Simulation summary

crystal  space group  functional  remark  magnetic moment [μB/atom]
ThU3B8  P6/mmm  DFT-r2SCAN  the magnetic order is undecided  0.00